DFT results

Formula & Symmetry & System & Theory & Remark & Result & measured \\
\hline
BN & I$\bar{4}$m2 & C$_{\mathrm{N}}$ center, -2% (001) epitaxial strain, dopant fraction 1/16 & GGA-PBE & - & a 2.511 Å; lattice constant c 3.678 Å; doped-site bond distance d$_{avg}$, averaged over the 4 nearest neighbours 1.568 Å; atomic volume change ΔΩ/Ω$_{0}$ 0.612 % & - \\
LiNbO3-type LiTaO$_{3}$ & - & - & HSE & - & calculated E$_{gap}$ 5.25 eV & band gap 4.8 eV \\
WMoSe$_{2}$Te$_{2}$ & P$\bar{6}$m2 & V$_{\mathrm{W}}^{0}$ center, 24-atom supercell, referenced to the pure elements & LDA & doubtful: it includes the strain energy of another functional's geometry & ΔE$_{f}$ 4.72 eV & - \\
NiAs-type CrTe & P63/mmc & - & LDA & - & net spin moment 1.83 μB per atom & saturation moment per atom 1.25 μB \\
pyrite-type GeO$_{2}$ & - & (001) surface, 4.8 Å thick film & PBEsol+D3 & - & VBM depth below vacuum 7.56 eV & - \\
CoPd & R$\bar{3}$m & (10$\bar{1}$0) surface, 5.4 Å thick film & r2SCAN+rVV10 & - & density of states N(E) averaged over approximately E$_{F}$ ± 0.2 eV 0.792 states/eV per atom; degree of spin polarisation around E$_{F}$ -65.45 %; largest local magnetic moment (spin contribution) 2.161 μ_B & - \\
AgP$_{2}$BiSe$_{6}$ & R$\bar{3}$ & ultrathin sheet, 2L & r2SCAN+D3(BJ) & - & cleavage energy E$_{cl}$ 0.31 J/m^2 & - \\
LuGaO$_{3}$ & C2/m & (001) surface, 11.9 Å thick film & PBE+D3(BJ) & - & EA 4.79 eV & - \\
delta-Al3Ni2 & P-3m1 & neutral Ni vacancy, 30-atom cell & GGA-PBE & - & density of states N(E) averaged over approximately E$_{F}$ ± 0.4 eV 0.307 states/eV per atom & - \\
NbWO$_{4}$ & - & thin film exposing the (100) face, approximately 11 Å in thickness, {110}-oriented in the parent tetragonal frame, selenium in place of the outermost oxygen & GGA-PBE & - & mean nearest-neighbour distance 2.074 Å; thickness between the outermost atoms 11.71 Å; nearest-neighbour separation between a substitutional atom and the host film 2.629 Å & - \\
InGaAlP3 & P3m1 & Zn substituting for Ga (site 1 of 2), 1 in 6 & GGA-PBEsol & - & ΔE$_{sub}$ 0.94 eV & - \\
WMoGeSi3 & P4mm & (110) surface, 4.6 Å film & GGA-PBEsol & - & surface formation energy 2.22 J/m^2 & - \\
BiSbSe2Te & C2/m & - & vdW-DF-cx & doubtful: the gap is so narrow that the bands may be inverted & hole conductivity effective mass (directional harmonic mean) 0.105 m_e & - \\
LiPtAl$_{2}$ & Fm$\bar{3}$m & V$_{\mathrm{Al}}^{0}$ center, 32-atom supercell, referenced to the pure elements & r²SCAN & doubtful & ΔE$_{f}$ 1.75 eV & - \\
Hf$_{2}$CN & P$\bar{3}$m1 & N$_{\mathrm{C}}^{0}$ center, 36-atom supercell, referenced to the pure elements & GGA-PBEsol & - & ΔE$_{f}$ -2.40 eV & - \\
In$_{2}$BAlSb$_{4}$ & P1 & - & GGA-PBEsol & - & density of states N(E) averaged over approximately E$_{F}$ ± 0.4 eV 0.107 states/eV per atom & - \\